Computed values

formula; symmetry; system; observed; method; result
Na₂S; Fm3̄m; at a pressure of 4 GPa; "Na2S (Fm-3m) at ambient pressure: density = 1.9 g/cm³; Na2S (antifluorite, Fm-3m) at ambient pressure: a = 6.539 Å"; PBEsol; "a-axis length 6.278 angstrom; crystallographic density Dx 2.095 g/cm3; nearest-neighbor distance averaged over all atoms 2.718 angstrom; mean distance between the sodium site and the 4 closest atoms 2.718 angstrom"
GeNi₂Pt₂Si₃; Pm; (001) plane strained biaxially by +0.8%; -; PBEsol; "a-axis length 5.364 angstrom; cell length b 3.533 angstrom; lattice constant c 5.843 angstrom; crystallographic density Dx 9.963 g/cm3; nearest-neighbor distance averaged over all atoms 2.351 angstrom; shortest bond length from Ni to its first coordination sphere 2.287 angstrom"
Co₄Cr₃CuO₁₂; Im3̄; -; -; PBE+U; a-axis length 7.199 angstrom
rutile SnO2; P42/mnm; +0.5% biaxial strain in the (001) plane; "unstrained SnO2 (cassiterite (rutile type), P42/mnm): density = 6.8 g/cm³; unstrained SnO2 (tetragonal, P42/mnm): a = 4.737, c = 3.185 Å"; PBE; "a-axis length 4.856 angstrom; lattice constant c 3.232 angstrom; crystallographic density Dx 6.567 g/cm3; nearest-neighbor distance averaged over all atoms 2.092 angstrom; shortest bond length from Sn to its first coordination sphere 2.092 angstrom; largest Sn–ligand distance in the first coordination shell 2.106 angstrom"